First-principles data

Compound	System	Functional	Remark	Change in electron barrier height, ΔΦ$_B$,n (positive = higher EWF) [eV]
C on O's site in a stack of amorphous HfO$_2$ between TiN(001) electrodes	d = 2.3 Å from the electrode's outermost plane, interface 1, 2 Hf + 1 Ti coordination, 8.6×10¹³ cm^-2	HSE06	one site in one model; includes another atom's leaving its site; includes a wider rearrangement of the stack; another form of the defect shifts it differently; only its sign was checked against measurements	0.50